Computed values

At the DFT (r2SCAN) level, the magnesium iridium silicide Mg5Ir6Si in Immm shows a D(E_F) with spin-orbit interaction of 0.51 per eV per atom and a spin-orbit-corrected cohesive energy E_coh of 4.74 eV per atom.